Simulation summary

Q: What does DFT-r2SCAN give for the (10-11) facet of rhombohedral Cr3Mn3Ni16Si7 (space group R3m, #160)?
A: The surface formation energy is 2.1 J m-2.

Task: estimate the DFT-HSE06 result for tetragonal MnIrO4 (space group I4_1md, #109).
Answer: calculated Eg 1.3 eV

Task: estimate the G0W0 from r²SCAN (with r²SCAN's spin-orbit coupling added) result for monoclinic P2Se3 (space group C2/m, #12).
Answer: calculated smallest direct gap from G0W0 with spin-orbit coupling 0.75 eV and calculated G0W0+SOC direct–fundamental gap difference 0.22 eV

Task: estimate the DFT-r2SCAN result for the (311) facet of monoclinic Y5Au2 (space group C2/c, #15).
Answer: work function 2.7 eV

Q: What does r²SCAN+U give for tetragonal BiCo3O8 (space group P4_1, #76)?
A: The average volume per atom is 12 Å3/atom.

Task: estimate the DFT-r2SCAN result for ZrCuSiAs-type LaMnAsO (space group P4/nmm).
Answer: modulus of rigidity 43 GPa and elastic modulus 108 GPa

Q: What does DFT-r2SCAN give for the (11-20) facet of trigonal FeCo4Ga (space group P3m1, #156)?
A: The work function is 4.9 eV.

Q: What does r²SCAN+rVV10 give for triclinic Li2C6H4O8S2·4H2O (space group P-1, #2)?
A: The net spin moment is 0.0 μB per atom.

Q: What does DFT-r2SCAN give for the (001) facet of orthorhombic ThNi2Al (space group Pmma, #51) (ISPIN = 1)?
A: The surface formation energy is 1.1 J m-2.

Q: What does DFT-r2SCAN give for monoclinic ZrCrMn (space group Pm, #6)?
A: The largest atomic magnetic moment is 3.24 μB, the saturation magnetic polarisation Js is 0.00 T and the magnitude of the spin polarisation of the Fermi-level density of states is 23 %.

Q: What does DFT-r2SCAN give for infinite-layer CaCuO2?
A: The largest atomic magnetic moment is 0.47 μB, the saturation magnetic polarisation Js is 0.00 T and the E(lowest non-FM order) − E(FM) is -40 meV per magnetic atom.
Experimentally, it has an ordered moment of 0.51 μB (for Cu).

Task: estimate the DFT-r2SCAN result for orthorhombic CdPuO4 (space group Cmmm, #65).
Answer: largest atomic magnetic moment 1.94 μB, saturation magnetic polarisation Js 0.00 T and E(lowest non-FM order) − E(FM) -2 meV per magnetic atom